DFT results

monoclinic PbGe2Te3 (#8) by PET-OMat-S (machine-learned potential) -> lowest optical phonon at the zone centre (negative if imaginary) 48.54 cm⁻¹
orthorhombic Hf2SSeTe2 (#44) by AM05 -> formation energy -0.91 eV per atom
orthorhombic H5NF2 (#44) by DD-PBE0 -> theoretical band gap 13.02 eV
Cu2MnSbS4 (I-42m) by MACE-MPA-0 (machine-learned potential) -> bulk modulus 58 GPa
orthorhombic TiTaHf2N2 (#38), on the lattice of Hf2ZrTiN2 by DFT-LDA -> density of states within about 0.2 eV of the Fermi level 0.443 states/eV per atom
tetragonal ZnY2GeN4 (#82) by PET-OMAD-S (machine-learned potential) -> elastic constant C44 50.38 GPa, Poisson's ratio (Hill average) 0.415, longitudinal speed of sound in a polycrystal 5.603 km/s, transverse speed of sound in a polycrystal 2.138 km/s, elastic Debye temperature 297.3 K
triclinic Bi5SbWO12 (#1), +4.5% biaxial strain in the (010) plane, other dimensions held by r²SCAN -> mean distance to the nearest neighbour 2.024 Å, shortest distance from Bi to its first shell of neighbours 2.102 Å
cubic InPd3 (#221), +1.5% biaxial strain in the (111) plane, other dimensions held by DFT-LDA -> theoretical band gap 0.00 eV
monoclinic ZrKO3 (#12) by HSE (remark: without LO-TO splitting) -> highest zone-center phonon frequency 1032 cm⁻¹
RuPb2 (I4/mcm), at 6 GPa by r²SCAN -> lowest optical phonon at the zone centre (negative if imaginary) 58.03 cm⁻¹
tetragonal MnRb2Cl4Br2 (#139) by BLYP -> net magnetic moment 0.33 μB per atom
La2Co4SiGe3 (Amm2) by r²SCAN -> mean distance from Si to its 4 nearest neighbours 2.257 Å
cubic AgPd4Y (#216) by GAM -> volume 18.8 Å³ per atom
monoclinic MoSrF6 (#12) by DFT-LDA -> net magnetic moment 0.25 μB per atom
InGaZnO4 (R3m), -3% biaxial strain in the (0001) plane by SevenNet-0 (machine-learned potential) -> volume 11.8 Å³ per atom
tetragonal CaRbCsCl4 (#107), +2.4% biaxial strain in the (001) plane, other dimensions held by GGA-PBEsol -> mean electronic relative permittivity 2.528, long-wavelength refractive index (mean over directions) 1.590, birefringence (extraordinary less ordinary index) 0.005